Simulation summary

With ωB97X-D3(BJ), we obtain for gaseous MnO3⁺ (triplet, rearranged, cation of: manganese trioxide) an ω_1 (harmonic, 6 modes in ascending order) of 103 cm^-1, an ω_2 (harmonic, 6 modes in ascending order) of 163 cm^-1, an ω_3 (harmonic, 6 modes in ascending order) of 253 cm^-1, an ω_4 (harmonic, 6 modes in ascending order) of 427 cm^-1, an ω_5 (harmonic, 6 modes in ascending order) of 878 cm^-1 and an ω_6 (harmonic, 6 modes in ascending order) of 1400 cm^-1.
With GGA-PBEsol, we obtain for the band of the Si-H stretch of SiH2 bonded to Cl and Ge (2 modes per cell) at the reacting site before the step SiH2Cl* → SiH* + HCl(g) (at two bonded surface atoms (Ge-SiH2Cl and Ge-H)) on (110)-oriented silicon with hydrogen surface termination outside the reaction site (lateral cell size 1.3 nm²) a harmonic band position averaged over modes with intensities as weights of 2150 cm^-1.
Calculations on the band of the O-H stretch of hydrogen-bonded OH bonded to two Hf (the lower in wavenumber of 2 such; one mode per cell) at the reacting site after the step O-H* + WF6 → O-WF5* + HF on HfO2(-111) (monoclinic, hydroxylated, terminal OH 2.3/nm², bridging OH 2.3/nm²) (lateral cell size 1.3 nm²) with GGA-PBEsol (remark: such values missed their lab check in r2SCAN+rVV10; the product may have lower forms) yield a harmonic wavenumber of 2875 cm^-1.
Calculations on gaseous [CuF]2 (name: copper monofluoride dimer) with ωB97X-D3(BJ) yield an ω_1 (harmonic, 6 modes in ascending order) of 81 cm^-1, an ω_2 (harmonic, 6 modes in ascending order) of 167 cm^-1, an ω_3 (harmonic, 6 modes in ascending order) of 195 cm^-1, an ω_4 (harmonic, 6 modes in ascending order) of 344 cm^-1, an ω_5 (harmonic, 6 modes in ascending order) of 484 cm^-1 and an ω_6 (harmonic, 6 modes in ascending order) of 641 cm^-1.
With r2SCAN meta-GGA, we obtain for an Al–Li defect pair (Al_Si–Li_i) in quartz (silica) (space group No. 154) (charge 0, C2 symmetry, local vibrational mode: the only one, mostly of atoms other than the defect's Al, in a phonon gap) (remark: its lab check passed, but had no case like this) a harmonic wavenumber of 1018 cm^-1.
Calculations on gaseous RuO2I⁺ (triplet, cation of: iododioxoruthenium) with ωB97X-D3(BJ) (remark: a ground state's spin is unsure) yield an ω_1 (harmonic, 6 modes in ascending order) of 92 cm^-1, an ω_2 (harmonic, 6 modes in ascending order) of 139 cm^-1, an ω_3 (harmonic, 6 modes in ascending order) of 220 cm^-1, an ω_4 (harmonic, 6 modes in ascending order) of 318 cm^-1, an ω_5 (harmonic, 6 modes in ascending order) of 1038 cm^-1 and an ω_6 (harmonic, 6 modes in ascending order) of 1103 cm^-1.
Calculations on interstitial N (N_i) in monoclinic zirconia (space group No. 14) (charge -1, at a 3-fold site of O, C1 symmetry, local vibrational mode: the only one, mainly a stretch of O-N) with RPBE at r2SCAN's lattice (remark: its lab check passed, but had no case like this; the structure may be metastable in r2SCAN) yield a harmonic wavenumber of 869 cm^-1.
Calculations on C replacing O (C_O) in wurtzite zinc oxide (charge -1, Cs symmetry, local vibrational mode: the 2nd highest of 3, mainly a stretch of Zn-C) with PBEsol at r2SCAN's lattice (remark: its lab check passed, but had no case like this; may lie within the host's longitudinal optical band) yield a harmonic wavenumber of 600 cm^-1.
Calculations on a Fe–H defect pair (Fe_Ga–H_i) in wurtzite gallium nitride (charge +1, C3v symmetry, local vibrational mode: the highest of 3, mainly a stretch of N-H) with RPBE at r2SCAN's lattice yield a harmonic wavenumber of 3367 cm^-1.
Calculations on the band of the antisymmetric Si-N stretch of NH bonded to two Si (one mode per cell) at the reacting site after the step N-H* + SiMe3Cl → N-SiMe2Cl* + CH4 on β-Si3N4(0001) with surface densities of 6.0 nm⁻² for NH2 and 6.0 nm⁻² for NH (lateral cell size 1.5 nm²) with r2SCAN+rVV10 (remark: such values missed their lab check in r2SCAN+rVV10; the product may have lower forms) yield a harmonic wavenumber of 1015 cm^-1.
With HSE06 at r2SCAN's lattice, we obtain for a Ga–O defect pair (Ga_Al–O_i) in corundum (alumina) (charge 0, C1 symmetry, local vibrational mode: the only one, mainly a stretch of O-O) (remark: its lab check passed, but had no case like this) a harmonic wavenumber of 1108 cm^-1.
With GGA-PBEsol, we obtain for a N–Nb defect pair (N_Se–Nb_W) in 2H-tungsten diselenide (2H polytype, at the measured lattice, charge 0, Cs symmetry, local vibrational mode: the highest of 3) a harmonic wavenumber of 603 cm^-1.
Calculations on gaseous SnBr2⁺ (doublet, cation of: tin dibromide) with ωB97X-D3(BJ) yield an ω_1 (harmonic, 3 modes in ascending order) of 68 cm^-1, an ω_2 (harmonic, 3 modes in ascending order) of 259 cm^-1 and an ω_3 (harmonic, 3 modes in ascending order) of 304 cm^-1.
With PBEsol at r2SCAN's lattice, we obtain for a vacancy–H defect pair (V_Zn–H_i) in monoclinic IGZO (space group No. 10) (Ga and Zn ordered in rows, charge -1, Cs symmetry, local vibrational mode: the highest of 3, mainly a stretch of O-H) a harmonic wavenumber of 3368 cm^-1.
Calculations on a C–F defect pair (C_Si–F_C) in 4H-silicon carbide (4H polytype, charge +3, Cs symmetry, local vibrational mode: the highest of 2) with RPBE at r2SCAN's lattice yield a harmonic wavenumber of 1026 cm^-1.
With rev-vdW-DF2, we obtain for the band of the umbrella of CH3 bonded to Al and Si (mixed with the umbrella of CH3 bonded to Si; one mode per cell) at the reacting site after the step SiMe3(NMe2) → SiMe3* + NMe2* on bare AlN(10-10) (0.9 nm² cell) (remark: the product may have lower forms) a harmonic wavenumber of 1250 cm^-1.
With GGA-PBEsol, we obtain for interstitial H (H_i) in tungstenite (tungsten disulfide) (space group No. 194) (2H polytype, at the measured lattice, charge +1, D3h symmetry, local vibrational mode: the highest of 3, 2-fold degenerate) a harmonic wavenumber of 1584 cm^-1.
With r2SCAN+rVV10, we obtain for a gain peak (mostly the antisymmetric deformation of CH3 bonded to Si) in the infrared difference spectrum (after less before, reacting groups only, field normal to the surface, 20 cm-1 line width) of the step Ge-H* + SiMe3(NMe2) → Ge-SiMe3* + HNMe2 on H-saturated Ge(100)-2×1 (two H per dimer, one on each Ge) (lateral cell size 1.3 nm²) (remark: the product may have lower forms) a harmonic wavenumber of 1437 cm^-1.
Calculations on a vacancy–H defect pair (V_Si–H_i) in zinc blende SiGe (space group No. 216) (an ordered alloy, charge +1, C3v symmetry, local vibrational mode: the highest of 2, mainly a stretch of Ge-H) with r2SCAN meta-GGA (remark: a nearby empty level may soften the modes too much; the cell may be too small) yield a harmonic wavenumber of 1987 cm^-1, a harmonic wavenumber for a supercell of 64 lattice sites with single-k-point sampling of 2027 cm^-1 and a wavenumber ν̃ in the harmonic approximation for ²H on the defect's H site of 1414 cm^-1.
Calculations on an Y–H defect pair (Y_Hf–H_i) in monoclinic HZO (space group No. 7) (polar orthorhombic phase, Hf and Zr in alternate (001) planes, charge 0, C1 symmetry, local vibrational mode: the highest of 2, mainly a stretch of O-H) with HSE06 at r2SCAN's lattice yield a harmonic wavenumber of 3661 cm^-1.
With ωB97X-D3(BJ), we obtain for gaseous CoCl3⁺ (quartet, rearranged, cation of: cobalt trichloride) an ω_1 (harmonic, 6 modes in ascending order) of 8 cm^-1, an ω_2 (harmonic, 6 modes in ascending order) of 48 cm^-1, an ω_3 (harmonic, 6 modes in ascending order) of 66 cm^-1, an ω_4 (harmonic, 6 modes in ascending order) of 171 cm^-1, an ω_5 (harmonic, 6 modes in ascending order) of 493 cm^-1 and an ω_6 (harmonic, 6 modes in ascending order) of 567 cm^-1.
Calculations on the band of the O-H stretch of OH bonded to three Ru (one mode per cell) at the reacting site after the step H2O → OH* + H* (H2O dissociates at a bond to H) on clean Ru(0001) surface (lateral cell size 1.0 nm²) with GGA-PBEsol (remark: such values missed their lab check in r2SCAN+rVV10; the product may have lower forms) yield a harmonic wavenumber of 3649 cm^-1.
Calculations on a vacancy–H defect pair (V_O–H_i) in sinoite (disilicon dinitride oxide) (charge +1, Cs symmetry, local vibrational mode: the 2nd highest of 2, a bend or wag of H across its bonds to Si and Si, in a phonon gap) with HSE06 at r2SCAN's lattice (remark: its lab check passed, but had no case like this; the H fills the vacancy) yield a harmonic wavenumber of 840 cm^-1.
Calculations on gaseous GaClI2⁻ (doublet, anion of: chlorodiiodogallium) with ωB97X-D3(BJ) yield an ω_1 (harmonic, 6 modes in ascending order) of 53 cm^-1, an ω_2 (harmonic, 6 modes in ascending order) of 83 cm^-1, an ω_3 (harmonic, 6 modes in ascending order) of 100 cm^-1, an ω_4 (harmonic, 6 modes in ascending order) of 193 cm^-1, an ω_5 (harmonic, 6 modes in ascending order) of 224 cm^-1 and an ω_6 (harmonic, 6 modes in ascending order) of 335 cm^-1.